Calculated properties

PBEsol run on Cd3ZnS3Te (P3m1), +3% biaxial strain in the (0001) plane, other dimensions held finished: lowest optical phonon at the zone centre (negative if imaginary) = 27.92 cm⁻¹
PET-MAD-S 1.6 (machine-learned potential) run on tetragonal BaLa₂ZnTe₅ (I4/mcm, No. 140) finished: lowest optical phonon at the zone centre (negative if imaginary) = 33.18 cm⁻¹
PBEsol run on tetragonal RhPt₂Pd (P4/mmm, No. 123) finished: lowest optical phonon at the zone centre (negative if imaginary) = 85.99 cm⁻¹
r2SCAN run on rhombohedral MgZn₃S₂Se₂ (R3̄m, No. 166) finished: lowest optical phonon at the zone centre (negative if imaginary) = -50.42 cm⁻¹
rVV10 run on TaMoS3Te (P3m1) finished: lowest optical phonon at the zone centre (negative if imaginary) = 22.27 cm⁻¹
r2SCAN run on tetragonal Au₂InO₄ (I4₁/a, No. 88) finished: lowest optical phonon at the zone centre (negative if imaginary) = 19.63 cm⁻¹
MACE-MPA-0 (machine-learned potential) run on TaNbAs4 (Cm), -3% uniaxial strain along [001] finished: lowest optical phonon at the zone centre (negative if imaginary) = 113.6 cm⁻¹
PBEsol run on monoclinic K₂GaYO₄ (P2/m, No. 10) (remark: doubtful: two programs disagree under PBEsol) finished: lowest optical phonon at the zone centre (negative if imaginary) = 54.04 cm⁻¹